Simulation summary

[PBEsol ΔSCF on r2SCAN geometries] hexagonal La₂O₃ in P-3m1, trigonal, Zr_La-Ge_La associate, charge +2, atom: O with 1 Ge at 1.81 Å, 1 Zr at 2.20 Å and 2 La at 2.55 Å, 1.8 Å from the defect (remark: such values missed their lab check): O 1s BE shift referenced to the same crystallographic site in the pristine host = 1.37 eV, O 1s core-level binding energy shift relative to the average over O sites in the perfect crystal = 1.50 eV
[LAK ΔSCF on r2SCAN geometries] am-InGaZnO₄, hydroxyl's O at interstitial H (charge -1; with two electrons trapped on metals) (remark: a learned potential made the glass; without the cell's charged background, about 0.2 eV higher per unit of positive charge; some sites may ionize in a larger cell; some sites aren't minima in HSE06; most sites include a lasting rearrangement of the glass; most sites are probably less stable than at charge +1): mean O 1s binding energy of 64 sites minus that of all O atoms in the defect-free film = 1.21 eV, shift in O 1s core-electron binding energy (ΔCEBE) from the O average of the film without defects, minimum of 64 sites = 0.07 eV, maximum ΔEB(O 1s) over 64 sites, referenced to the mean for O in the defect-free film = 2.33 eV, O 1s core-level shift (CLS) averaged over the 5 sites with 2 Ga as bonded neighbours and referenced to the mean O binding energy in the defect-free film = 1.57 eV